r2SCAN+rVV10 run on Ta2MoTe6 in Cm finished: magnetization M = 0.00 Bohr magnetons per atom
r²SCAN run on CaRhAg in Imma finished: real permittivity ε′ at 633 nm = -3.2, imaginary permittivity ε″ at 633 nm = 17
r²SCAN run on Sc3Cu4Zn2 in C2/m finished: rigidity modulus = 26.9 GPa, E = 73.8 GPa, Poisson's ratio = 0.37, ρ = 6.04 g/cm^3, B = 88.8 GPa, universal anisotropy index (5G_V/GR + KV/KR − 6) = 1.5
r²SCAN run on CuCoIrS4 in Imma finished: wavelength at the reflectance minimum = 440 nm, reflectance at the dip = 33 %